C substituting for N in V3PtN (Pm-3m) (1 in 7) was studied in HISS (remark: doubtful: the cell isn't fully relaxed), where its density of electronic states g(E) within roughly 0.4 eV on either side of the Fermi level equals 0.463 states/eV per atom.

Hf2Se3Te (C2/m) was studied in HSE06+D3(BJ), where its density of electronic states g(E) within roughly 0.4 eV on either side of the Fermi level equals 0.095 states/eV per atom.

Within rVV10, A15 Cr$_3$Si is found to have a density of electronic states g(E) within roughly 0.4 eV on either side of the Fermi level of 0.699 states/eV per atom.

A P$_{Ge}$ center (site 4 of 5) in SnGe$_9$ (Cm, no. 8) (1/27 substitution) was studied in GGA-PBEsol, where its density of electronic states g(E) within roughly 0.4 eV on either side of the Fermi level equals 0.183 states/eV per atom.